Simulation summary

With r²SCAN+rVV10, we obtain for a B atom (bonded to 3 F, and to Si of the surface) of intact adsorbed BF3 on clean (001)-oriented C54 TiSi2 surface (coverage = 0.64/nm2) (remark: the thin slab distorts; the surface is metastable, as it has a lower form) a B-F bond length (min) of 1.35 angstrom, a distance from B to its farthest bonded F neighbor of 1.49 angstrom, a distance from adsorbate B to the bonded surface Si atom of 2.06 angstrom and a height h above the top non-H atom of the adsorbate-free slab of 1.9 angstrom.